Sc3AuO (space group Imma), (130) slab / r2SCAN+rVV10 / surface energy σ: 1.89 J m⁻²
Li2PtO2 (space group Immm) / HSE06 / calculated bandgap energy: 3.58 eV
NbFeB (space group P-62m) / r2SCAN+DMFT at 600 K with a fixed double counting, paramagnetic, from the conductivity under 0.5 eV / plasma energy from the DMFT conductivity integrated up to 0.5 eV: 3.53 eV
Zr4C3N (space group R-3m) / r2SCAN / unscreened plasma frequency ωp from the r²SCAN functional: 4.37 eV / line resistivity at 8 nm linewidth and 300 K (square cross-section, r2SCAN): 33.7 μΩ-cm / ρph(77 K) from Ziman's formula with r2SCAN: 0.81 μΩ-cm / electron transport lifetime τtr at 300 K (Drude model, r2SCAN): 18.2 fs / phonon-limited (1/ρ)(dρ/dT) at T = 300 K from r2SCAN: 0.500 % per K / resistivity anisotropy ρ_max/ρ_min: 1.97
thorite (ThSiO4) / r2SCAN / magnetic moment: 0.00 μB per atom
D8m V5Si3, (321) slab / r2SCAN / surface energy σ: 2.66 J m⁻²
Si2BAs (space group I-42d), (101) slab / r2SCAN+rVV10 / surface energy σ: 1.71 J m⁻²
Ca2GeO4 (space group Cmc21), (110) slab / r2SCAN / surface energy σ: 0.77 J m⁻²
Sr3MoO6 (space group R-3) / HSE06 / calculated bandgap energy: 4.01 eV
CsHoZnTe3 (space group Cmcm) / r2SCAN / shear modulus of elasticity: 13 GPa / Young's modulus of elasticity: 32 GPa
Ag2SnSeS2 (space group Cmc21), gap: HSE06, wavelength: 589, thickness: 500 / r2SCAN / calculated Kane energy parameter of the lowest vertical band-to-band transition: 3.46 eV
chalcopyrite CdSiAs2 (space group I-42d) / HSE06 with spin-orbit coupling where it matters, averaged at 300 K, over all directions / direction-averaged hole mass from HSE06: 0.29 mₑ
Er2CS (space group R-3m) / r2SCAN+rVV10 (remark: 4f moments left out) / magnetic moment: 0.00 μB per atom
A15 Nb3Ge (space group Pm-3n), (321) slab / r2SCAN / surface energy σ: 2.09 J m⁻²
TiSn3O8 (space group Cmmm) / r2SCAN / heat of formation: -2.21 eV atom⁻¹
Ca2TaMoO6 (space group P21/c), temperature: 300, grain: 20 / r2SCAN+U / four-phonon scattering fraction for heat-carrying modes at 300 K from the Boltzmann transport equation with r2SCAN+U: 6.9 % / r2SCAN+U BTE phonon MFP at 50% thermal conductivity accumulation at 300 K: 40.0 nm